DFT results

Crystal  System  Theory  Remark  net growth per cycle (GPC) of Ru at 100 °C [atoms/nm²]
thermal ALD of Ru on Ru(0001) from Ru(Me-amd)2(CO)2, then Si2H6  doses: 10 Pa for 2 s then 100 Pa for 10 s, with 5 s purges, Me-amd: N,N'-dimethylacetamidinate  a mean-field microkinetic model on optB88-vdW//rev-vdW-DF2 (worse than guessing on published processes)  this model missed its lab check; the model has no sink for the precursor's carbon, so any that stays limits growth; no growth of Ru, with solid Si3N4 favoured; that may be false, as this functional puts deposition too far uphill  0.00